Calculated properties

tetragonal YAg2 [#139], crystal structure from r2SCAN by r2SCAN + Boltzmann transport with a constant mean free path (remark: not checked against measurements) => transverse orbital magnetoresistance ratio averaged over three axes for field times mean free path of 100 T nm 0.60 %, transverse orbital magnetoresistance ratio averaged over three axes for field times mean free path of 1000 T nm 24 %, ordinary (orbital) longitudinal magnetoresistance averaged over three axes at a field–mean-free-path product of 100 T nm 0.30 %, ordinary (orbital) longitudinal magnetoresistance averaged over three axes at a field–mean-free-path product of 1000 T nm 14 %
B2 YAu, crystal structure from r2SCAN by HSE06 + Boltzmann transport with a constant mean free path (remark: not checked against measurements) => transverse orbital magnetoresistance ratio averaged over three axes for field times mean free path of 100 T nm 0.76 %, transverse orbital magnetoresistance ratio averaged over three axes for field times mean free path of 1000 T nm 20 %, ordinary (orbital) longitudinal magnetoresistance averaged over three axes at a field–mean-free-path product of 100 T nm 0.32 %, ordinary (orbital) longitudinal magnetoresistance averaged over three axes at a field–mean-free-path product of 1000 T nm 6.2 %
orthorhombic LaSn [#63], geometry optimized at the r²SCAN level, axis convention c < a < b by r2SCAN + Boltzmann transport with a constant mean free path (remark: not checked against measurements) => transverse orbital magnetoresistance ratio averaged over three axes for field times mean free path of 100 T nm 1.1 %, transverse orbital magnetoresistance ratio averaged over three axes for field times mean free path of 1000 T nm 39 %, ordinary (orbital) longitudinal magnetoresistance averaged over three axes at a field–mean-free-path product of 100 T nm 0.54 %, ordinary (orbital) longitudinal magnetoresistance averaged over three axes at a field–mean-free-path product of 1000 T nm 23 %
V2C [Pbcn], r2SCAN structure, axes a < c < b by HSE06 + Boltzmann transport with a constant mean free path (remark: not checked against measurements) => transverse orbital magnetoresistance ratio averaged over three axes for field times mean free path of 100 T nm 2.2 %, transverse orbital magnetoresistance ratio averaged over three axes for field times mean free path of 1000 T nm 74 %, ordinary (orbital) longitudinal magnetoresistance averaged over three axes at a field–mean-free-path product of 100 T nm 1.4 %, ordinary (orbital) longitudinal magnetoresistance averaged over three axes at a field–mean-free-path product of 1000 T nm 34 %
C14 Laves phase CaCd2, crystal structure from r2SCAN by r2SCAN + Boltzmann transport with a constant mean free path (remark: not checked against measurements) => transverse orbital magnetoresistance ratio averaged over three axes for field times mean free path of 100 T nm 4.4 %, transverse orbital magnetoresistance ratio averaged over three axes for field times mean free path of 1000 T nm 81 %, ordinary (orbital) longitudinal magnetoresistance averaged over three axes at a field–mean-free-path product of 100 T nm 1.8 %, ordinary (orbital) longitudinal magnetoresistance averaged over three axes at a field–mean-free-path product of 1000 T nm 22 %
tetragonal ScNi4As2 [#136], crystal structure from r2SCAN by LAK + Boltzmann transport with a constant mean free path (remark: not checked against measurements) => transverse orbital magnetoresistance ratio averaged over three axes for field times mean free path of 100 T nm 3.0 %, transverse orbital magnetoresistance ratio averaged over three axes for field times mean free path of 1000 T nm 55 %, ordinary (orbital) longitudinal magnetoresistance averaged over three axes at a field–mean-free-path product of 100 T nm 1.5 %, ordinary (orbital) longitudinal magnetoresistance averaged over three axes at a field–mean-free-path product of 1000 T nm 19 %
B2 PdBe [#221], crystal structure from r2SCAN by r2SCAN + Boltzmann transport with a constant mean free path (remark: not checked against measurements; the lattice has imaginary phonons at 295 K in one or more functionals) => transverse orbital magnetoresistance ratio averaged over three axes for field times mean free path of 100 T nm 0.71 %, transverse orbital magnetoresistance ratio averaged over three axes for field times mean free path of 1000 T nm 22 %, ordinary (orbital) longitudinal magnetoresistance averaged over three axes at a field–mean-free-path product of 100 T nm 0.079 %, ordinary (orbital) longitudinal magnetoresistance averaged over three axes at a field–mean-free-path product of 1000 T nm 2.3 %
W2CoB2 [Immm], r2SCAN structure, axes a < b < c by r2SCAN + Boltzmann transport with a constant mean free path (remark: not checked against measurements) => transverse orbital magnetoresistance ratio averaged over three axes for field times mean free path of 100 T nm 1.2 %, transverse orbital magnetoresistance ratio averaged over three axes for field times mean free path of 1000 T nm 35 %, ordinary (orbital) longitudinal magnetoresistance averaged over three axes at a field–mean-free-path product of 100 T nm 0.44 %, ordinary (orbital) longitudinal magnetoresistance averaged over three axes at a field–mean-free-path product of 1000 T nm 14 %